Calculated properties

| Compound | System | Theory | Remark | Result |
|---|---|---|---|---|
| Nb(CH3)3Cl2 adsorbed on Si-terminated NbSi2(10-12) precovered with 6.5 CH3 per nm² | 1.53 nm² cell | r²SCAN+rVV10//rev-vdW-DF2 | the same calculation in rev-vdW-DF2 missed its lab check on clean surfaces; the surface itself rearranges; may include a further rebuilding of the surface | ΔE_ads (negative for stable adsorption) -0.58 eV |
| BAs (F-43m) at 6.25% Se occupancy of the As site (2.3×10²¹ Se atoms per cm³) | neutral dopants on a regular lattice, r2SCAN cell of the dopant-free crystal, SOC off | r2SCAN | the same calculation in HSE06 missed its lab check | m*_e,opt of the undoped host in the RBA at matched carrier density 0.404 m_0; unscreened plasma energy E_p for an equal density of conduction electrons in the frozen band structure of the undoped crystal 2.79 eV |